Computed values

[r²SCAN] Li₂Cs₂P₂Se₆ (No. 14): total magnetic moment per atom = 0.0 μB/atom
[r2SCAN+rVV10] SiC₂N₄ (No. 224): total magnetic moment per atom = 0.0 μB/atom
[r²SCAN] Cu₂PrGe₂ (No. 139) (remark: 4f moments left out): total magnetic moment per atom = 0.0 μB/atom
[r²SCAN] W₄Gd₂O₁₅ (No. 2) (remark: the magnetic order is undecided): total magnetic moment per atom = 0.0 μB/atom
[r²SCAN] Ti₆Ba₇O₁₉ (No. 12): total magnetic moment per atom = 0.0 μB/atom
[r2SCAN+rVV10] CaKCl₃ (No. 62): total magnetic moment per atom = 0.0 μB/atom
[r²SCAN] TaCuS₃ (No. 62): total magnetic moment per atom = 0.0 μB/atom
[HSE] CdDyCsSe₃ (No. 63) (remark: 4f moments left out): total magnetic moment per atom = 0.0 μB/atom
[r²SCAN] Cu₉SbAs₂S₁₂ (No. 121): total magnetic moment per atom = 0.0 μB/atom
[r²SCAN] Li₂BrCl (No. 123): total magnetic moment per atom = 0.0 μB/atom
[r²SCAN] PtTi3N2 (P63/mmc): total magnetic moment per atom = 0.0 μB/atom
[r²SCAN] CuAgI₂ (No. 122): total magnetic moment per atom = 0.0 μB/atom
[r²SCAN] La₃Si₂O (No. 15): total magnetic moment per atom = 0.0 μB/atom
[r²SCAN] Cr₃Al₂CuS₈ (No. 160): total magnetic moment per atom = 0.0 μB/atom
[r²SCAN] Rh2Hg2B (Cmcm): total magnetic moment per atom = 0.0 μB/atom
[r²SCAN] Pd₂Mg₅ (No. 194): total magnetic moment per atom = 0.0 μB/atom
[r²SCAN] VTi₅C₃ (No. 12): total magnetic moment per atom = 0.0 μB/atom
[r2SCAN+rVV10] dolomite-type MgCd(CO3)2 (R-3): total magnetic moment per atom = 0.0 μB/atom
[r2SCAN+rVV10] Sc₃AuO₆ (No. 2): total magnetic moment per atom = 0.0 μB/atom
[GGA-PBEsol] Hg₂Ag (No. 140): total magnetic moment per atom = 0.0 μB/atom
[GGA-PBEsol] Al₂Ba₃Ge₃ (No. 63): total magnetic moment per atom = 0.0 μB/atom
[HSE] MgB₂C₂ (No. 58): total magnetic moment per atom = 0.0 μB/atom
[r²SCAN] SnAlNb₆ (No. 200) (remark: the magnetic order is undecided): total magnetic moment per atom = 0.2 μB/atom
[rev-vdW-DF2] TiS₃ (No. 11): total magnetic moment per atom = 0.0 μB/atom